Computed values

OH-terminated 4H-SiC(0001) (one OH per surface Si atom), gain peak (mostly the O-H stretch of hydrogen-bonded OH bonded to Si) in the infrared difference spectrum (after less before, reacting groups only, field normal to the surface, 20 cm-1 line width) of the step O-H* + SiMe3(NMe2) → O-SiMe3* + HNMe2, simulation cell of 1.0 nm² by r2SCAN+rVV10 (remark: not checked against measurements; an idealized termination; the product may have lower forms) => infrared intensity gained (per cell, as that of one line of the same height) 82 km/mol
model ruthenium native oxide, disordered RuO2 on Ru(0001), OH density 3.8 per nm², butanethiol adsorbed, supercell area of 1.57 nm² by r2SCAN+rVV10 (remark: one patch of a glass that a learned potential made) => change in the cell's dipole moment on adsorption (positive if its positive end points outward) 0.44 e Å, change in work function on adsorption -0.50 eV, zero-point correction to the adsorption energy 0.07 eV, harmonic entropy of adsorption (250 °C, 1 bar) -203 J/(mol K)
pair of neutral F and Zr atoms in vacuum, lowest-energy state found, with respect to the isolated atoms by scalar-relativistic r2SCAN (remark: not checked against measurements; r2SCAN's free Zr atom has a configuration that isn't the lowest in CCSD(T)) => interaction energy (1.4 Å apart) 0.415 eV, interaction energy (1.5 Å apart) -2.834 eV, interaction energy (1.6 Å apart) -4.790 eV
zinc-blende gallium(III) arsenide (#216), B(Ga) center, most favourable atomic arrangement for each defect charge by DD-r2SCAN => isotropic principal value of the elastic dipole (positive if it expands the crystal) (charge 0) -10.0 eV
Cu_6 on the α-cristobalite SiO2(101) surface, surface Cl concentration 4.9 nm⁻², minimum-energy surface-parallel geometry by r2SCAN+rVV10 (remark: the flat form isn't level) => shortest Cu-Cu distance within the cluster 2.29 Å, shortest distance to a surface Cl atom 2.30 Å, net Bader charge on the cluster 0.05 e, net Hirshfeld spin moment on the cluster 0.0 μB, adhesion energy against the free cluster frozen in this shape (positive if bound) 1.08 eV
dissociative electron attachment to gas-phase ZnCl(NSi2H6) producing ZnCl⁻ and NSi2H6 by PBE0-D3(BJ)//ωB97X-D3(BJ) (remark: not checked against measurements) => thermochemical threshold energy at 0 K 1.65 eV
bare Mo(110), reaction [C6H5N]H* + ZnEt2 → [C6H5N]ZnEt* + C2H6 (ZnEt2 = diethylzinc) at a full inhibitor layer of aniline (bound by aniline → C6H6N* + ½ H2; 2.6 per nm²), 1.54 nm² cell, gas at 10 Pa by transition-state theory on optB88-vdW//r2SCAN+rVV10 (remark: not checked against measurements; its electronic state is in doubt; with estimated vibrations) => Arrhenius activation energy of the reaction from the adsorbed state (250 °C) 1.43 eV, log10 of the rate constant of the reaction from the adsorbed state in s⁻¹ (250 °C) -0.6, log10 of the reverse rate constant in s⁻¹ (250 °C) -7.2, Arrhenius activation energy of desorption of the gaseous product (250 °C) 0.35 eV, log10 of the rate constant of desorption of the gaseous product in s⁻¹ (250 °C) 10.1
Zr-doped Pca21 HfO2, 50% of cation sites, with (010)-layered dopants occupying adjacent cation planes in sequence, 0 GPa, relaxed Hf16Zr16O64 supercell, single domain, 1-axis on the long axis, 3-axis on the polarization vector as defined from cubic fluorite by r2SCAN+rVV10 (remark: not checked against measurements) => elastic constant C44 93 GPa, elastic constant C55 95 GPa, elastic constant C66 135 GPa
B dopant on the Hf site at the 180° (010) domain wall in orthorhombic Pca2_1 Hf0.5Zr0.5O2, Pbca-type DW (tetragonal-mode reversal, no polar-layer shift), alternating (001) cation planes, charge state -1, defect site (0, 0, 0) of the nonpolar parent, 53 Å² of DW per defect by PBEsol on r2SCAN+rVV10 geometries (remark: not checked against measurements; uncorrected for its images' field, which can attract the wall) => binding energy to the wall (positive if they attract) 0.245 eV, size of its energy difference between the two domains 0.000 eV
clean (110) surface of tungsten, reaction MoCl5 → MoCl4* + Cl* at a full inhibitor layer of (dimethylamino)trimethylsilane (bound by SiMe3(NMe2) → SiC5H14N* + ½ H2; 2.0 per nm²), supercell area of 1.48 nm² by rev-vdW-DF2//r2SCAN+rVV10 (remark: not checked against measurements; from a constrained structure, not a true saddle; its electronic state is in doubt; the inhibitors move aside, over an unknown barrier) => activation barrier (from the adsorbed state) 0.19 eV
CF2 adsorbed on Ge(100)-(2×1), with one OH and one H on each dimer, and every OH on the same side of the row, coverage 0.78 per nm², intact by HSE06-D3//r2SCAN+rVV10 (remark: not checked against measurements; at best metastable, as a reacted form is lower in r2SCAN+rVV10) => adsorption energy (negative if bound) -0.39 eV
Al substituting for Ti at the coincidence interface of C54 TiSi2(001) with two sheets of graphene, one solute atom per 0.59 nm², matched at 1:4 surface cells, rotated by 0.1°, graphene strained by -2.8% and -3.4%, with a the shortest axis and c the longest by RPBE+D4 (remark: the same calculation in r2SCAN missed its lab check; an idealized interface, with no sites tried inside the graphene) => Rice-Wang change in the work of separation per solute atom (negative if embrittling) (solute on the TiSi2 fracture surface) -0.18 eV
Σ59 (553)[1-10] symmetric tilt grain boundary in CsCl-type NiAl by PBEsol (remark: not checked against measurements) => grain boundary energy 1.016 J/m²
Al3Sc (Pm-3m), Pd on Al's site by PBEsol on r2SCAN geometries (remark: not checked against measurements) => solution energy (against bulk Pd and bulk Al) -1.23 eV
the gas-phase reaction Mo(MeCp)(CO)2(NO) + SiH(NH2)3 → MoH(CO)2(NO) + Si(NH2)3(cyclo[C(CH3)CHCHCHCH]), second reactant: a molecular model of a hydride on nitride; surface modeled: silicon nitride by ωB97M-V//ωB97X-D3(BJ) (remark: not checked against measurements) => reaction enthalpy at 298 K 303.5 kJ/mol, Gibbs energy of reaction at 100 °C and 1 bar 293.0 kJ/mol, Gibbs energy of reaction at 200 °C and 1 bar 289.6 kJ/mol, Gibbs energy of reaction at 300 °C and 1 bar 285.9 kJ/mol, Gibbs energy of reaction at 400 °C and 1 bar 282.1 kJ/mol
low-density amorphous InGaZnO4 (5.24 g/cm³), O atom (neighbours Zn at 2.01 Å (which has 4 O), Zn at 2.01 Å (4 O), In at 2.15 Å (6 O), In at 2.24 Å (6 O); 2.38 Å from the defect) at an O vacancy (charge +2; the missing O was bonded to 2 In and 1 Zn; nearest metals In at 2.0 Å, In at 2.1 Å, Zn at 2.3 Å, Ga at 3.1 Å and Zn at 3.2 Å), spectral broadening 1 eV, measured ZnO peak used as the energy calibration standard by LAK with a full core hole on r2SCAN geometries (remark: not checked against measurements; a learned potential made the glass; includes a lasting rearrangement of the glass) => peak cross-section of the O K-edge absorption (1st of 2 peaks) 1.19 Mb, peak cross-section of the O K-edge absorption (2nd of 2 peaks) 0.77 Mb
non-crystalline In–Ga–Zn oxide with [In]:[Ga]:[Zn] = 4:1:1, In atom (neighbours O at 2.02, 2.11 and 2.21 Å; H at 1.75 Å; nearest metal In at 3.19 Å; 1.75 Å from the defect) at an O vacancy holding one H (charge -1; as H on metal; the missing O was bonded to 3 In and 1 Ga; nearest metals In at 2.2 Å, In at 2.2 Å, Ga at 2.6 Å, In at 2.9 Å and In at 3.0 Å) by LAK ΔSCF on r2SCAN geometries (remark: not checked against measurements; a learned potential made the glass; metals trap two of the electrons, and in HSE06 such forms are almost never as stable as charge +1; includes a lasting rearrangement of the glass; without the cell's charged background, about 0.2 eV higher per unit of positive charge) => core-level In 3d binding-energy shift (relative to its element's mean in the defect-free film) 0.22 eV
Mg-doped wurtzite ZnO with Mg on 16.7% of cation sites, (0001) film, -3% biaxial strain, one Zn40Mg8O48 SQS, single-domain by r2SCAN (remark: not checked against measurements) => elastic constant C11 216 GPa, elastic constant C12 136 GPa, elastic constant C13 121 GPa, elastic constant C33 275 GPa, elastic constant C44 32 GPa
transition state of the gas-phase protolysis Pt(MeCp)(CH3)3 + HI → Pt(CH3)3I + MeCpH, singlet path; MeCpH: 1-methylcyclopentadiene by ωB97X-D3(BJ) => H-C distance (forming bond) 1.33 Å, H-C Mayer bond order (forming bond) 0.44
gas-phase reaction SbCl2(SH) → SbCl2 + SH by r2SCAN-D4//PBE0-D3(BJ) (remark: not checked against measurements) => bond dissociation enthalpy at 298 K 250.9 kJ/mol
amorphous In-Zn oxide (In:Zn = 1:3), O atom (bonded to 1 In and 3 Zn; 3.36 Å from the defect) at an O vacancy (charge +2; the missing O was bonded to 3 In and 1 Zn; nearest metals In at 2.0 Å, In at 2.2 Å, In at 2.6 Å, Zn at 2.8 Å and Zn at 2.9 Å) by LAK on r2SCAN geometries (remark: such values missed their lab check; a learned potential made the glass; includes a lasting rearrangement of the glass) => quadrupole coupling C_Q of ¹⁷O -2.84 MHz
amorphous In-Ga-O with In:Ga = 1:2, O atom (neighbours Ga at 2.07 Å (which has 5 O), In at 2.19 Å (5 O), In at 2.24 Å (6 O), In at 2.57 Å (6 O); 1.59 Å from the defect) at an O vacancy (charge +1; the missing O was bonded to 1 In and 2 Ga; nearest metals Ga at 1.7 Å, In at 1.9 Å, Ga at 2.3 Å, In at 2.7 Å and Ga at 3.5 Å) by r2SCAN (remark: not checked against measurements; a learned potential made the glass; this form is never the stable one in HSE06) => isotropic ¹⁷O hyperfine coupling -107 MHz, principal ¹⁷O hyperfine value (smallest in size) -93.0 MHz, principal ¹⁷O hyperfine value (middle in size) -95.0 MHz, principal ¹⁷O hyperfine value (largest in size) -132 MHz
pair of neutral Si and P atoms in vacuum, lowest electronic state obtained, classical binary collision, repulsive part of the potential only, energy in the centre-of-mass frame by scalar-relativistic MP2 (remark: not checked against measurements) => momentum-transfer cross section (at 100 eV) 2.88 Å², momentum-transfer cross section (at 300 eV) 1.52 Å², momentum-transfer cross section (at 1000 eV) 0.702 Å², momentum-transfer cross section (at 3000 eV) 0.282 Å²
F_S–V_S complex with the vacancy across the layer in free-standing monolayer 2H-MoS2 by rev-vdW-DF2 (remark: such values missed their lab check) => transition level above valence band (+1/0) 0.65 eV, transition level below conduction band (+1/0) 1.08 eV, transition level relative to the vacuum level (+1/0) -5.51 eV, transition level above valence band (0/-1) 1.71 eV, transition level below conduction band (0/-1) 0.02 eV, transition level relative to the vacuum level (0/-1) -4.45 eV